{"compound": "amorphous Al₂O₃ with 7.2 OH groups/nm²", "system": "C atom (bonded to 2 H, C and Ga; one of 3 alike) of intact adsorbed GaEt3, adsorbed at a surface density of 0.90 × 10¹⁴ per cm²", "method": "PBEsol ΔSCF on r2SCAN+rVV10 geometries", "remark": "its lab check passed, but had no case like this; one small patch, and a learned potential made the glass; the surface is metastable, as it has a lower form", "EB(C 1s) (adsorbate-free surface E_vac = 0, calibrated to one experimental line) [eV]": 288.42}
{"compound": "hydroxylated m-ZrO₂(1̄11) (4.5 bridging OH nm⁻²)", "system": "reaction O-H* + SiH(NMe2)3 → O-SiH(NMe2)2* + HNMe2 (first ligand exchange), in-plane supercell area 1.33 nm²", "method": "rev-vdW-DF2//r2SCAN+rVV10", "remark": "not checked against measurements; a more strongly bound state lies off this path", "adsorption energy before reaction, E(adsorbed) − E(separated) [eV]": -0.90}
{"compound": "S incorporated on an interfacial Sc lattice site in a commensurate Al₃Sc(111)/Ti(0001) heterostructure", "system": "1 solute per 0.87 nm², 1:4 surface unit cell match, twist angle 0°, Ti strain -1.6% and -1.6%", "method": "r²SCAN", "remark": "not checked against measurements; an idealized interface, with no sites tried inside the Ti; the conductor would break within itself first", "free-surface segregation energy (substitutional, bulk Al₃Sc reference, solute on the Al₃Sc fracture face, negative = binding) [eV]": -2.12}
{"compound": "binding of neutral C₄H₆O₆ to [B(OH)₃] in water yielding [B(C₄H₄O₆)(OH)] and 2 H₂O", "system": "ligand, in any protonation state: L-tartrate", "method": "ωB97M-V/SMD//B3LYP-D4 with 12 explicit outer waters plus a DLPNO-CCSD(T) correction found without them", "remark": "not checked against measurements, and ωB97M-V/SMD's mean absolute error on binding constants is 1.8 log units", "logarithmic equilibrium constant log K at 25 °C": -1.0}
{"compound": "amorphous InGaZnO4 of low density (4.75 g/cm³)", "system": "Zn atom (bonded to 4 O at 1.88 to 2.05 Å), defect-free, quenched sample 4", "method": "LAK on r2SCAN geometries", "remark": "such values missed their lab check; a learned potential made the glass", "C_Q(⁶⁷Zn) [MHz]": -16.6}
{"compound": "a Si dangling bond (backed by three O) near the interface of SiO2 on Si(001) (model 2)", "system": "2.6 Å into the amorphous SiO2 from interface 1, total charge +1, reaction: Si-H + H on an anion → bare Si + H2", "method": "r2SCAN + harmonic transition-state theory", "remark": "one path at one site in one model; the reactants have a lower arrangement; only H's modes are counted; no tunnelling; the same calculation in HSE06 missed its lab check", "KIE (kH/kD) of the forward reaction at 125 °C": 3.7, "KIE (kH/kD) of the forward reaction at 400 °C": 2.2}
{"compound": "beta-Ga₂O₃ (C2/m) containing 1.6×10²¹ hydrogen atoms per cubic centimeter in place of 2.78% of its oxygen atoms", "system": "periodic supercell, dopant charge state q = 0, site next to 3 Ga (1 on tetrahedral sites), undoped r2SCAN cell parameters, site point group m, SOC not included", "method": "HSE06 on r2SCAN geometries", "remark": "this method missed its lab check; another form is close in energy, and other methods may prefer it", "electron conductivity effective mass [m_0]": 0.583, "unscreened plasma energy ħω_p [eV]": 1.94}
{"compound": "single Mo adatom on the Co(0001) surface alloy with 25 at.% Cu in the outermost layer", "method": "transition-state theory on RPBE", "remark": "not checked against measurements; functionals disagree on its spin; the added element's arrangement is assumed; the prefactor is assumed, and may be tenfold off", "Γex per path for adatom exchange with a surface atom at 25 °C [s⁻¹]": 1.1e-13, "Γex per path for adatom exchange with a surface atom at 100 °C [s⁻¹]": 1.7e-08, "Γex per path for adatom exchange with a surface atom at 250 °C [s⁻¹]": 0.013, "Γex per path for adatom exchange with a surface atom at 400 °C [s⁻¹]": 24}
{"compound": "the second intermediate in the aqueous cleavage of the Si-N bond of Si(OH)2-NH in the ring Si(OH)2NH(SiH2NH)2 (a cluster model of silicon nitride) by H3PO4", "system": "3 further explicit waters, etchant at 1 mol/L, associative path; at this point: adduct", "method": "B3LYP-D4/C-PCM", "Si(central)–N(leaving) bond length [Å]": 2.036}
{"compound": "amorphous indium-zinc oxide (1:1 In:Zn)", "system": "O atom (bonded to 3 In and 1 Zn; 3.79 Å from the defect) at interstitial H (charge +1; as a hydroxyl; nearest metals Zn at 2.4 Å, In at 2.5 Å, Zn at 2.6 Å, In at 2.6 Å and In at 2.7 Å)", "method": "r²SCAN", "remark": "not checked against measurements; a learned potential made the glass; without the cell's charged background, about 0.2 eV higher per unit of positive charge; with the core hole its sign may differ", "O 1s XPS binding energy shift (initial-state approximation) referenced to the mean of all O sites in the defect-free film [eV]": 0.60, "initial-state O 1s core-level binding energy shift relative to the same atom in the defect-free structure [eV]": 0.29}
{"compound": "Pd(110) slab, initially bare, with Cl surface coverage of 2.3 atoms per square nanometre", "system": "reaction HCl(g) → Cl(surface) + 1/2 H2(g), 0.86 nm² slab cell", "method": "r2SCAN+rVV10", "remark": "this method missed its lab check; its electronic state is in doubt; r2SCAN+rVV10's magnetism here may be an artefact", "mean energy of reaction for building up this coverage from zero [eV]": -1.23}
{"compound": "the gas-phase dissociation GeF(NH2)2 → Ge(NH2)2 + F", "method": "CCSD(T)//ωB97X-D3(BJ)", "remark": "not checked against measurements", "bond dissociation energy at 0 K [eV]": 3.27}